Simulation summary

SnGeO3 (R-3)
functional: r2SCAN meta-GGA
m_h* along the heaviest direction: 0.69 m_e
DOS effective mass m_d* for holes: 0.57 m_e
energy separation between the highest and second-highest valence bands at the VBM k-point: 2.33 eV
minimum splitting between the top two valence bands near the VBM: 2.15 eV
hole effective mass averaged in the layer plane: 0.69 m_e

AuScS2 (P63/mmc)
functional: r2SCAN+rVV10
net magnetic moment μ: 0.00 μB per atom

TaNb5Te4 (Cmmm)
functional: r2SCAN+rVV10
atomic volume: 22.5 A^3/atom

AgIrO2 (R-3m)
functional: r2SCAN meta-GGA
optical permittivity ε_opt: 10.61

LiSr2Sn3 (Pmmn)
functional: r2SCAN+rVV10
ρ: 5.06 g/cm³
cohesive energy (E_coh): 3.33 eV/atom
total density of states (TDOS) at E_F: 0.295 per eV per atom

Rb2HfF6 (Fm-3m)
functional: r2SCAN, of the electrons alone, at long wavelengths
index of refraction: 1.412
birefringence Δn: 0.000

PbBr2Cl2 (C2/m)
functional: r2SCAN+rVV10
net magnetic moment μ: 0.00 μB per atom

K2Al2Sb2O7 (P-3m1)
functional: r2SCAN meta-GGA
optical permittivity ε_opt: 3.01
minimum optical phonon frequency at q = 0: 49 1/cm
ω_max(Γ) with LO–TO splitting: 1020 1/cm

Ba2ScHO3 (I4mm)
functional: r2SCAN meta-GGA
atomic volume: 16.7 A^3/atom

CaRh6Si3B (P-6m2)
functional: isotropic Eliashberg theory in PBEsol
isotropic Eliashberg T_c: 0.0 K

AlGeSe (R-3m)
functional: HSE06 hybrid DFT
calculated direct band gap: 1.37 eV

Li2CaSn (Fm-3m)
functional: r2SCAN+rVV10
calculated E_gap: 0.00 eV